Calculated properties

r2SCAN meta-GGA run on 4H-SiC (P63mc), vacancy of Si, in its lowest form at each charge (remark: not checked against measurements) finished: lowest principal value of the elastic dipole (positive if it expands the crystal) (charge -2, Fermi level at the valence band top) = 0.3 eV, middle principal value of the elastic dipole (positive if it expands the crystal) (charge -2, Fermi level at the valence band top) = 0.3 eV, highest principal value of the elastic dipole (positive if it expands the crystal) (charge -2, Fermi level at the valence band top) = 14.1 eV
r2SCAN+rVV10 run on a free-standing (111) film of 2 cation layers cut from polar orthorhombic (Pca21) ZrO2, polar axis c, 1×2 cell, with 1 × (O²⁻ added on the positive face and O²⁻ taken off on the negative face) per 92 Å² cell, faces named by its polarization as cut (remark: not checked against measurements) finished: energy of the crystal that it was cut from relative to the bulk monoclinic (P21/c) phase = 34.8 meV per cation